Simulation summary

| compound | space group | functional | remark | energy of mixing from ScYAsSb and ScYAsBi in the R3m structure [meV/atom] |
|---|---|---|---|---|
| Sc2Y2As2BiSb | Pm | DFT-HSE06 | - | 1.196 |
| Sc4Y4As4BiSb3 | R3m | r2SCAN+SOC | doubtful: it includes the strain energy of another functional's geometry | 0.552 |